First-principles data

* CdPb$_2$S$_2$Se (P3m1): r²SCAN (remark: doubtful) electron band mass 0.26 mₑ
* SnPtSe4 (Imma): PBEsol (remark: doubtful: the gap is so narrow that the bands may be inverted) electron band mass 0.33 mₑ
* Mg$_2$Ca$_2$PAsI$_2$ (P2/m): HSE06 electron band mass 0.29 mₑ
* Zn$_5$Mg$_2$Se$_2$Te$_5$ (R3m): r²SCAN electron band mass 0.18 mₑ
* Cs2LiInCl6 (P-3m1): r2SCAN-L electron band mass 0.79 mₑ
* Si9Ge3N16 (P1): LDA (remark: doubtful) electron band mass 0.73 mₑ
* Mg2Zn4Se3Te3 (P3m1): PBEsol electron band mass 0.11 mₑ
* HfAg$_2$Cs$_2$Se$_3$S (P1): r²SCAN electron band mass 0.36 mₑ